GGA-PBEsol run on Cd-Mg compound CdMg [P-6m2] finished: calculated band-gap energy = 0.00 eV
GGA-PBEsol run on HfMoCN [Pm], ε_biax = +1.5% in the (001) plane, all other strains zero finished: calculated band-gap energy = 0.00 eV
HSE06@PBE run on Rb2ClBr [P4/mmm] finished: calculated band-gap energy = 5.19 eV
GGA-PBEsol run on PdSe2 (palladium diselenide) [Pa-3], biaxial ε_∥ = -1%, (111) plane finished: calculated band-gap energy = 0.00 eV [observed: unstrained PdSe2 (distorted pyrite-type orthorhombic, Pbca): band gap = 0.4 eV]
r²SCAN run on Cd2SeTe [P3m1], pressurized to 8 GPa finished: calculated band-gap energy = 0.84 eV
revPBE run on In2AlSbAs2 [P3m1], biaxial ε_∥ = +1.6%, (0001) plane finished: calculated band-gap energy = 0.00 eV
GGA-PBEsol run on CrNbCSi [R3m], ε_biax = -2.4% in the (0001) plane, all other strains zero finished: calculated band-gap energy = 0.00 eV
HSE03 run on Ga2SeS, 2D sheet, in-plane strain: +1%, biaxial finished: calculated band-gap energy = 2.88 eV
HSE run on ZrS2 (zirconium disulfide) [I4_1/amd] finished: calculated band-gap energy = 1.10 eV [observed: ZrS2 (P-3m1): band gap = 1.82 eV]
PW91 run on pyrite-type CdSe2 finished: calculated band-gap energy = 0.57 eV
vdW-DF-C09 run on HfTa2Nb4N7 [Cm], -0.5% biaxial strain in the (001) plane finished: calculated band-gap energy = 0.00 eV
GGA-PBE run on InScO3 (indium scandium oxide) [P6_3/mmc] finished: calculated band-gap energy = 2.42 eV
PBEsol0 run on marcasite-type osmium diphosphide finished: calculated band-gap energy = 2.17 eV [observed: optical gap = 1.2 eV (ceramic, 298 K, approximate, sintered sample, diffuse reflectance)]
GW (G0W0 from PBE) run on AlNbO4 (aluminum niobate) [Cmmm], biaxial ε_∥ = +1.6%, (010) plane finished: calculated band-gap energy = 2.89 eV
r²SCAN run on BaZnF4 [Cmc21], +0.5% uniaxial strain along [100] finished: calculated band-gap energy = 5.42 eV
MS2 run on Sb2TiGaO6 [I4/m], pressurized to 12 GPa finished: calculated band-gap energy = 0.00 eV